Computed values

NpAu2Ge2 in I4/mmm, no. 139 was studied in r2SCAN meta-GGA (remark: not the ground state), where its DOS within ~0.2 eV of EF equals 0.267 states/eV per atom, its spin polarization near the Fermi level equals 3.71 % and its maximum site-projected spin moment equals 3.918 μB.